{"formula": "CaCr2O8Sr", "sg": "I-4m2, No. 119", "xc": "SCAN+rVV10", "average volume per atom [Å3/atom]": 14.4}